Calculated properties

Calculations on an In atom (with a share of the trapped electrons; neighbours O at 2.11, 2.15 and 2.17 Å; nearest metal Zn at 2.52 Å; 1.65 Å from the defect) at an O vacancy with one H 3.5 Å away (charge -1; as H on metal; the missing O was bonded to 1 In and 3 Zn; the metals nearest to the vacant site are In at 1.6 Å, Zn at 1.9 Å, Zn at 2.6 Å, Zn at 2.6 Å and Zn at 3.0 Å) in amorphous In-Zn mixed oxide with a molar In-to-Zn ratio of 1:5 with LAK on r2SCAN geometries (remark: such values missed their lab check, which had only other elements; a learned potential made the glass; metals trap two of the electrons, and in HSE06 such forms are almost never as stable as charge +1; includes a lasting rearrangement of the glass) yield a ¹¹⁵In NMR quadrupolar coupling parameter C_Q of -465 MHz and a quadrupole asymmetry parameter η of 0.33. Calculations on an In atom (bonded to 5 O; 2.94 Å from the defect) at interstitial H (charge -1; as H on metal; nearest metals Zn at 1.6 Å, Zn at 1.8 Å, Zn at 2.9 Å, In at 2.9 Å and In at 3.1 Å) in amorphous In-Zn oxide (In:Zn = 2:1) with DFT (r2SCAN) (remark: such values missed their lab check, which had only other elements; a learned potential made the glass; usually not the lowest form at this charge) yield a ¹¹⁵In NMR quadrupolar coupling parameter C_Q of 135 MHz and a quadrupole asymmetry parameter η of 0.77. With DFT (r2SCAN), we obtain for an In atom (bonded to 6 O; 2.90 Å from the defect) at an O vacancy with one H 3.5 Å away (charge -1; as H on metal; the missing O was bonded to 2 In and 1 Ga; the metals nearest to the vacant site are In at 1.7 Å, In at 1.8 Å, In at 2.1 Å, In at 3.0 Å and In at 3.6 Å) in a-InGaZnO (In:Ga:Zn = 4:1:1) (remark: such values missed their lab check, which had only other elements; a learned potential made the glass; it may ionize in a larger cell; metals trap two of the electrons, and in HSE06 such forms are almost never as stable as charge +1; the sign means little, as η is near 1) a ¹¹⁵In NMR quadrupolar coupling parameter C_Q of 135 MHz and a quadrupole asymmetry parameter η of 0.92. With DFT (r2SCAN), we obtain for an In atom (bonded to 6 O; 2.80 Å from the defect) at an O vacancy with one H 2.8 Å away (charge -1; as H on metal; the missing O was bonded to 3 In and 1 Ga; the metals nearest to the vacant site are Ga at 1.4 Å, In at 2.0 Å, In at 2.5 Å, In at 3.6 Å and Ga at 3.9 Å) in amorphous In-Ga-Zn oxide (In:Ga:Zn = 3:1:1) (remark: such values missed their lab check, which had only other elements; a learned potential made the glass; metals trap two of the electrons, and in HSE06 such forms are almost never as stable as charge +1) a ¹¹⁵In NMR quadrupolar coupling parameter C_Q of 155 MHz and a quadrupole asymmetry parameter η of 0.60. Calculations on an In atom (bonded to 6 O; 3.64 Å from the defect) at interstitial H (charge +1; as a hydroxyl; nearest metals In at 2.6 Å, Ga at 2.6 Å, In at 2.7 Å, In at 3.1 Å and In at 3.2 Å) in a-InGaZnO (In:Ga:Zn = 2:1:3) with DFT (r2SCAN) (remark: such values missed their lab check, which had only other elements; a learned potential made the glass; includes a lasting rearrangement of the glass) yield a ¹¹⁵In NMR quadrupolar coupling parameter C_Q of 222 MHz and a quadrupole asymmetry parameter η of 0.36. With HSE06 on r2SCAN geometries, we obtain for an In atom (bonded to 6 O at 2.11 to 2.39 Å) in amorphous-phase In2O3 (undefected host, quenched structure no. 5) (remark: such values missed their lab check, which had only other elements; a learned potential made the glass) a ¹¹⁵In NMR quadrupolar coupling parameter C_Q of -117 MHz. With HSE06 on r2SCAN geometries, we obtain for an In atom (bonded to 5 O at 2.08 to 2.17 Å) in amorphous In-Ga oxide (In:Ga = 1:1) (defect-free, quenched sample 8) (remark: such values missed their lab check, which had only other elements; a learned potential made the glass) a ¹¹⁵In NMR quadrupolar coupling parameter C_Q of 180 MHz. With LAK on r2SCAN geometries, we obtain for an In atom (bonded to 5 O; 3.75 Å from the defect) at an O vacancy (charge 0; the missing O was bonded to 3 In; nearest metals In at 1.6 Å, In at 1.7 Å, In at 2.0 Å and In at 3.8 Å) in amorphous In-Zn mixed oxide with a molar In-to-Zn ratio of 5:1 (remark: such values missed their lab check, which had only other elements; a learned potential made the glass; the sign means little, as η is near 1) a ¹¹⁵In NMR quadrupolar coupling parameter C_Q of 87 MHz. Calculations on an In atom (bonded to 5 O at 2.06 to 2.33 Å) in amorphous In-Zn oxide (In:Zn = 1:2) (defect-free, quenched sample 5) with DFT (r2SCAN) (remark: such values missed their lab check, which had only other elements; a learned potential made the glass) yield a ¹¹⁵In NMR quadrupolar coupling parameter C_Q of -276 MHz and a quadrupole asymmetry parameter η of 0.59. Calculations on an In atom (bonded to 4 O and 1 H; to 5 O without the defect; 2.26 Å from the defect) at an O vacancy holding one H (charge +1; as H on metal; the missing O was bonded to 1 In and 3 Ga; nearest metals Ga at 1.9 Å, Ga at 1.9 Å, Ga at 2.2 Å, In at 2.3 Å and Ga at 3.4 Å) in amorphous In-Ga oxide (In:Ga = 1:2) with LAK on r2SCAN geometries (remark: such values missed their lab check, which had only other elements; a learned potential made the glass) yield a ¹¹⁵In NMR quadrupolar coupling parameter C_Q of 124 MHz. With HSE06 on r2SCAN geometries, we obtain for an In atom (bonded to 5 O; 2.74 Å from the defect) at interstitial H (charge -1; as a hydroxyl; nearest metals Zn at 2.4 Å, Zn at 2.6 Å, Ga at 2.7 Å, In at 2.7 Å and In at 3.0 Å) in a-InGaZnO (In:Ga:Zn = 3:2:1) (remark: such values missed their lab check, which had only other elements; a learned potential made the glass; metals trap two of the electrons, and in HSE06 such forms are almost never as stable as charge +1; includes a lasting rearrangement of the glass; the sign means little, as η is near 1) a ¹¹⁵In NMR quadrupolar coupling parameter C_Q of -114 MHz. Calculations on an In atom (bonded to 7 O; 3.94 Å from the defect) at an O vacancy holding one H (charge +1; as H on metal; the missing O was bonded to 4 In; nearest metals In at 2.0 Å, In at 2.2 Å, In at 2.3 Å, In at 2.6 Å and In at 3.6 Å) in amorphous In-Ga mixed oxide with a molar In-to-Ga ratio of 2:1 with HSE06 on r2SCAN geometries (remark: such values missed their lab check, which had only other elements; a learned potential made the glass; the sign means little, as η is near 1) yield a ¹¹⁵In NMR quadrupolar coupling parameter C_Q of -301 MHz. Calculations on an In atom (bonded to 5 O at 2.01 to 2.43 Å) in a-InGaZnO (In:Ga:Zn = 2:3:1) (undefected host, quenched structure no. 6) with DFT (r2SCAN) (remark: such values missed their lab check, which had only other elements; a learned potential made the glass; the sign means little, as η is near 1) yield a ¹¹⁵In NMR quadrupolar coupling parameter C_Q of -412 MHz and a quadrupole asymmetry parameter η of 0.90. With HSE06 on r2SCAN geometries, we obtain for an In atom (with a share of the trapped electrons; neighbours O at 2.09, 2.13, 2.16 and 2.63 Å; nearest metal Zn at 2.65 Å; 3.57 Å from the defect) at interstitial H (charge -1; as a hydroxyl; nearest metals Zn at 2.3 Å, Zn at 2.4 Å, Zn at 2.5 Å, Zn at 2.5 Å and Zn at 2.5 Å) in amorphous In-Zn mixed oxide with a molar In-to-Zn ratio of 1:3 (remark: such values missed their lab check, which had only other elements; a learned potential made the glass; it may ionize in a larger cell; metals trap two of the electrons, and in HSE06 such forms are almost never as stable as charge +1) a ¹¹⁵In NMR quadrupolar coupling parameter C_Q of -161 MHz and a quadrupole asymmetry parameter η of 0.66. Calculations on an In atom (neighbours O at 2.12, 2.13, 2.19, 2.28 and 2.35 Å; H at 1.90 Å; nearest metal In at 3.30 Å; 1.9 Å from the defect) at an O vacancy with one H 2.1 Å away (charge -1; as H on metal; the missing O was bonded to 3 In and 1 Zn; the metals nearest to the vacant site are In at 1.6 Å, In at 1.8 Å, Zn at 2.4 Å, In at 2.8 Å and In at 3.5 Å) in a-InGaZnO (In:Ga:Zn = 10:1:1) with DFT (r2SCAN) (remark: such values missed their lab check, which had only other elements; a learned potential made the glass; it may ionize in a larger cell; metals trap two of the electrons, and in HSE06 such forms are almost never as stable as charge +1) yield a ¹¹⁵In NMR quadrupolar coupling parameter C_Q of 69 MHz and a quadrupole asymmetry parameter η of 0.77. With HSE06 on r2SCAN geometries, we obtain for an In atom (bonded to 5 O at 2.08 to 2.26 Å) in amorphous In-Zn oxide (In:Zn = 1:1) (defect-free, quenched sample 6) (remark: such values missed their lab check, which had only other elements; a learned potential made the glass; the sign means little, as η is near 1) a ¹¹⁵In NMR quadrupolar coupling parameter C_Q of -148 MHz. With HSE06 on r2SCAN geometries, we obtain for an In atom (bonded to 5 O; to 6 O without the defect; 2.77 Å from the defect) at an O vacancy holding one H (charge +1; as H on metal; the missing O was bonded to 3 In and 1 Ga; nearest metals Ga at 1.8 Å, In at 2.2 Å, In at 2.3 Å, In at 2.8 Å and Ga at 3.4 Å) in amorphous In-Ga oxide (In:Ga = 3:1) (remark: such values missed their lab check, which had only other elements; a learned potential made the glass) a ¹¹⁵In NMR quadrupolar coupling parameter C_Q of -200 MHz. With DFT (r2SCAN), we obtain for an In atom (bonded to 6 O; 3.53 Å from the defect) at an O vacancy with one H 3.5 Å away (charge -1; as H on metal; the missing O was bonded to 3 In and 1 Ga; the metals nearest to the vacant site are In at 1.6 Å, In at 1.8 Å, In at 2.2 Å, Zn at 3.5 Å and Ga at 3.6 Å) in amorphous InGaZnO4 (remark: such values missed their lab check, which had only other elements; a learned potential made the glass; metals trap two of the electrons, and in HSE06 such forms are almost never as stable as charge +1) a ¹¹⁵In NMR quadrupolar coupling parameter C_Q of 269 MHz and a quadrupole asymmetry parameter η of 0.73. With HSE06 on r2SCAN geometries, we obtain for an In atom (bonded to 6 O; to 7 O without the defect; 2.25 Å from the defect) at an O vacancy holding one H (charge +1; as H on metal; the missing O was bonded to 3 In and 1 Zn; nearest metals In at 2.0 Å, Zn at 2.0 Å, In at 2.3 Å, In at 2.4 Å and Ga at 3.2 Å) in a-InGaZnO (In:Ga:Zn = 2:1:1) (remark: such values missed their lab check, which had only other elements; a learned potential made the glass) a ¹¹⁵In NMR quadrupolar coupling parameter C_Q of 222 MHz.